At the RPBE ΔSCF on r2SCAN+rVV10 geometries level, a surface Si atom (bonded to 4 Ni and Si, and to Si of the adsorbate; 0.1 Å above the adsorbate-free surface's top heavy atom) beside reacted SiBr4 (split into Br3Si (on Ni and Si) and Br (on Si)) on bare NiSi (010) substrate (Pnma axes, b < a, c) (areal coverage of 0.89 per square nanometer) (remark: its lab check passed, but had no case like this; the thin slab distorts; the surface is metastable, as it has a lower form; other products may be lower) shows a Si 2p3/2 core-level binding energy relative to EF (calibrated against one experimental peak) of 99.38 eV and a Si 2p3/2 BE shift from the substrate signal of -0.30 eV. At the HSE06 on r2SCAN+rVV10 geometries level, polar orthorhombic (Pca21) ZrO2 with Al on 3.12% of the cation sites and F on 1.56% of the anion sites (stress-free, one SQS (Zr31AlO63F), homogeneous switching, polar layers become spacers and spacers become polar) (remark: not checked against measurements; the band's highest image may be no saddle; may be too low, as this method's own top may lie elsewhere; another path to the same state is lower) shows an energy barrier for polarization reversal of 33.0 meV per formula unit. At the B2GP-PLYP-D3(BJ)//ωB97X-D3(BJ) level, the gas-phase dissociative ionization e⁻ + C2F3I → CFI + CF2⁺ + 2 e⁻ (parent molecule: trifluoroiodoethylene) (remark: this method's mean absolute error is over its lab check's limit) shows a thermochemical onset at 0 K of 15.08 eV. According to r²SCAN, an O vacancy with added SH near the interface of amorphous Al2O3 on amorphous InGaZnO4 (0.2 Å into the amorphous InGaZnO4 from interface 1) (remark: one site in one model; a lower structure may be missing; the passivant doesn't stay bonded at the defect; not checked against measurements) has a binding energy (positive if bound) relative to a free SH radical, charge +2 before and after of 1.52 eV, an energy released on binding a free SH radical with the Fermi level at the top of the amorphous InGaZnO4 valence band of 3.08 eV, a binding energy relative to an isolated SH radical (positive if bound) with the Fermi level at midgap of amorphous InGaZnO4 of 2.33 eV and an energy needed to detach the bound SH as a free radical when the Fermi level lies at the conduction band minimum (CBM) of amorphous InGaZnO4 of 2.40 eV. At the LDA on r2SCAN+rVV10 geometries level, a free-standing (001) slab of tetragonal (P42/nmc) HfO2 with 6 cation layers (1 adsorbed HF per face per 25 Å² surface unit cell, indices based on a 3.6 × 3.6 × 5.2 Å unit cell) (remark: not checked against measurements; the film left that phase as it relaxed, and what it became depends on the search; sensitive to the arrangement of H) shows a size of the vacuum-level shift from one face to the other of 0.19 eV. At the rev-vdW-DF2 level, NO adlayer on the Si-terminated Mo3Si (110) facet (1.35 nm² surface supercell) (remark: not checked against measurements) shows a coverage-averaged adsorption energy at 0.7/nm², per adsorbate, negative when stable of -2.35 eV, a coverage-averaged adsorption energy at 3.0/nm², per adsorbate, negative when stable of -2.34 eV, a coverage-averaged adsorption energy at 5.9/nm², per adsorbate, negative when stable of -2.30 eV and a coverage-averaged adsorption energy at 8.9/nm², per adsorbate, negative when stable of -2.19 eV. At the rev-vdW-DF2 level, the reaction Pt(cyclo[CH2CH2CHCHCH2CHCHCH])(CH3)2* → Pt(CH3)2* + cyclo[CH2CH2CHCHCH2CHCHCH]* on Si-terminated PtSi(011) (axes b < a < c) (remark: the saddle is mainly another motion than the bond's breaking) shows a Pt-C bond length in the transition state (breaking bond) of 2.24 Å, a magnitude of the imaginary frequency at the transition state in the rigid-slab approximation of 27 cm^-1, a net Bader charge of the adsorbate at the transition state of -0.79 e and a ΔE_ZPE‡ for the forward reaction of -0.08 eV. At the RPBE level, a lone Co ad-atom on Ta(110) (remark: the same calculation in r2SCAN+rVV10 missed its lab check on metal adatoms; functionals disagree on its spin) shows an Eb of the adatom relative to the free atom (negative = bound) of -4.390 eV. According to r²SCAN, Cu solute at the bcc Mo Σ13 (431)[-111] STGB (0.99 at/nm² of solute) (remark: this method missed its lab check) has a most negative segregation energy among the sites, from the most stable site in bulk Mo (negative = attractive) of -0.73 eV. At the PBEsol on r2SCAN geometries level, vacancy-mediated Ag diffusion in tantalum disilicide (P6_222) (substitutional on the Si site, paired with V_Si) (remark: not checked against measurements) shows a solute–vacancy binding enthalpy at 0 K (positive when the pair is bound) of 0.02 eV. According to r²SCAN, a Ga atom (bonded to 4 O; 3.07 Å from the defect) at interstitial H (charge -1; as a hydroxyl; nearest metals Ga at 2.5 Å, Ga at 2.5 Å, Zn at 2.6 Å, Zn at 2.7 Å and Ga at 3.1 Å) in gallium zinc oxide (amorphous, 2 Ga per 1 Zn) (remark: such values missed their lab check; a learned potential made the glass; metals trap two of the electrons, and in HSE06 such forms are almost never as stable as charge +1; includes a lasting rearrangement of the glass) has a ⁷¹Ga quadrupolar coupling constant C_Q of -8.3 MHz and an EFG asymmetry parameter η of 0.79. According to scalar-relativistic CCSD(T), an isolated pair of neutral Cu and Bi atoms (lowest electronic state found, head-on collision, by centre-of-mass energy) (remark: not checked against measurements; lacks spin-orbit coupling, which matters here) has a r_min at 1 eV of 1.922 Å, a r_min at 3 eV of 1.819 Å, a r_min at 10 eV of 1.630 Å, a r_min at 30 eV of 1.411 Å and a r_min at 100 eV of 1.150 Å. According to r2SCAN+rVV10, the reaction Br(g) → Br(surface) on initially bare Si(100), with buckled dimers (p(2×2)), after adsorbing 3.4 Br per nm² (1.18 nm² cell) (remark: this method missed its lab check on metals) has a cumulative average reaction energy up to this coverage, starting from zero of -3.64 eV. According to LDA, anatase TiO2 with 1 La for Ti and 1 interstitial Li in 8 formula units (lowest arrangement found, stress-free, space group P1, the ideal anatase cell's axes a ≤ b, single domain at 0 K and fixed strain) (remark: the same calculation in r2SCAN+rVV10 missed its lab check; the cell is polar, so this may be a frozen ferroelectric's response) has an average static dielectric constant of 37.2, an εs along a of 34.7, a static relative permittivity along the b axis of 51.9 and an εc(0) of 25.1. According to PBE0-D3(BJ), the gas-phase reaction ZrCpI3 → ZrCpI2 + I (remark: not checked against measurements) has a BDE at 298 K of 310.5 kJ/mol and an entropy of reaction at 298 K and 1 bar of 133 J/(mol K). According to rev-vdW-DF2, the reaction Mo((CH3)3CN)2(N(CH3)2)(NH2)* + H* → Mo((CH3)3CN)2(NH2)* + HN(CH3)2* on Mo/N-terminated β-Mo2N(001) (remark: the program warned about an electronic state; the saddle is only one stage's, and another may be higher; DFT didn't follow the whole path) has a Mo-N bond length in the transition state (breaking bond) of 2.31 Å, a N–H distance in the transition state, forming bond of 1.34 Å, a magnitude of the imaginary frequency at the transition state in the rigid-slab approximation of 1035 cm^-1, a net Bader charge of the adsorbate at the transition state of -1.16 e and a ΔE_ZPE‡ for the forward reaction of 0.05 eV. At the ωB97X-D3(BJ) level, the gas-phase reaction HN(CH3)2 + SiF(OSiH3)3 → HF + Si(OSiH3)3(N(CH3)2) (second reactant: a molecular model of a fluoride; surface modeled: silica) shows a ΔS_rxn at 298 K and 1 bar of -19.1 J/(mol K) and a ΔZPE_rxn of -8.8 kJ/mol. At the rev-vdW-DF2//r2SCAN+rVV10 level, the reaction Ta(NMe2)5 → Ta(NMe2)4* + NMe2* (Ta(NMe2)5 = pentakis(dimethylamido)tantalum) on bare Ru(0001) slab (1.01 nm² surface unit cell) (remark: r2SCAN+rVV10 missed its lab check on barriers; crowded by its periodic images) shows an ETS − EIS, with the adsorbed state as initial state (IS) of 0.08 eV and a ΔETS (vs. separated reactants) of -1.60 eV. According to HSE06 on r2SCAN geometries, the nearest metal to an H on metal at an O vacancy holding two H (charge 0) in a-InGaZnO4 (remark: such values missed their lab check, which had only other elements; a learned potential made the glass; some sites include a lasting rearrangement of the glass) has a ¹¹⁵In C_Q magnitude (mean of 8 In sites) of 358 MHz, a magnitude of the ¹¹⁵In NQCC C_Q, lowest of 8 In-occupied sites of 160 MHz, a highest absolute value of C_Q(¹¹⁵In) across 8 sites occupied by indium of 597 MHz and a spread (1 s.d.) in the absolute value of the nuclear quadrupole coupling constant C_Q of ¹¹⁵In among 8 sites where the atom is indium of 141 MHz. At the r2SCAN+rVV10 level, HF-adsorbed MgO(100) (surface density 0.7 HF nm⁻², no preadsorbed species) (surface unit cell of 1.41 nm²) shows a HOMO level of the slab's upper half relative to vacuum of -5.99 eV and a vacuum-referenced CBM projected on the upper half of the slab of -1.33 eV. According to transition-state theory on ωB97M(2)//PBE0-D3(BJ), the gas-phase reaction GeH3(NiPr2) → GeH3(NHiPr) + propene (remark: not checked against measurements) has a decadic logarithm of k∞ in s⁻¹ at a temperature of 200 °C of -16.7, a decadic logarithm of k∞ in s⁻¹ at a temperature of 300 °C of -11.4 and a decadic logarithm of k∞ in s⁻¹ at a temperature of 400 °C of -7.7. At the r2SCAN-D4//ωB97X-D3(BJ) level, gaseous W(CO)2(PH3) (name: dicarbonyl(phosphine)tungsten) (remark: not checked against measurements) shows an IP_vert of 7.29 eV, a vertical electron affinity of 1.47 eV, an adiabatic electron affinity of 1.56 eV and a VDE of the anion of 1.59 eV. According to r2SCAN with semicore states, an In atom (bonded to 4 O at 2.01 to 2.13 Å) in amorphous oxide with a metal composition of In:Ga:Zn = 2:1:1 (pristine, quenched model 1) (remark: such values missed their lab check, which had only other elements; a learned potential made the glass) has a ¹¹⁵In quadrupolar coupling constant C_Q of 225 MHz. At the LC-ωPBE-D3(BJ)/SMD//B3LYP-D4 level, HF-induced splitting of Si(OSiH3)2F-OSiH3 (SiO2 model cluster) at its Si–O bond with H3O⁺ as co-reactant under aqueous conditions (3 additional explicit water molecules, 1 M preassociated etchant, associative pathway) (remark: this method missed its lab check) shows a G(reactant complex) − G(separated reactants) at 25 °C of 34.2 kJ/mol, a ΔG‡(TS1) vs. separated reactants (Si–F formation + H transfer, 25 °C) of 68.9 kJ/mol, a ΔG(INT1, adduct) at 25 °C relative to separated reactants of 61.9 kJ/mol, a ΔG of TS2 vs. separated reactants (H transfer, 25 °C) of 58.7 kJ/mol, a second-intermediate free energy referenced to the free reactants (adduct, 25 °C) of 54.8 kJ/mol and a G(product complex) − G(separated reactants) at 25 °C of 31.8 kJ/mol.